1. PuLa2Rb3S6 (C2/m): r2SCAN+rVV10 hole effective mass along [100] 46 mₑ
2. C26H10F8 (P-1): r2SCAN+rVV10 mh* (7° from c) 4.7 mₑ, hole effective mass at 6° from the normal to the ac plane 19 mₑ
3. olivine FeLiAsO4 (Pnma): r2SCAN+U hole effective mass along [100] 9.4 mₑ
4. ordered AgTa0.5Nb0.5O3 (P4/mmm): r2SCAN effective hole mass parallel to the ab plane 1.9 mₑ, c-axis hole effective mass 1.9 mₑ
5. Np3LiNa4N8 (R-3m): r2SCAN effective hole mass parallel to the ab plane 2.4 mₑ, c-axis hole effective mass 6.6 mₑ
6. Cd2K2PoO6 (C2/m): r2SCAN hole effective mass along b 3.2 mₑ, hole mass 8° off the bc-plane normal 7.9 mₑ, mh* (8° from c) 33 mₑ
7. Mn3O4F2 (P1): r2SCAN+U hole mass along an axis tilted 23° from [101] 1.9 mₑ, hole mass along an axis tilted 7° from [10−1] 8.3 mₑ, hole effective mass at 7° from the normal to the ac plane 15 mₑ
8. Ra2PoBr2 (P-3m1): r2SCAN+rVV10 effective hole mass parallel to the ab plane 1.8 mₑ, c-axis hole effective mass 26 mₑ
9. CaMn3O6 (P21/c): r2SCAN+U c-axis hole effective mass 12 mₑ, hole effective mass along b 22 mₑ
10. Ag2SrGeSeS3 (P1): r2SCAN hole mass along an axis tilted 20° from [101] 0.33 mₑ, hole mass along an axis tilted 22° from [011] 0.38 mₑ, hole mass along an axis tilted 6° from [110] 0.87 mₑ
11. Nb3RbO8 (Pmmn): r2SCAN hole effective mass along [100] 3.2 mₑ, hole effective mass along b 11 mₑ
12. V2AuO6 (C2/c): r2SCAN+U hole mass 4° off the bc-plane normal 0.54 mₑ, mh* (4° from c) 4.3 mₑ, hole effective mass along b 6.6 mₑ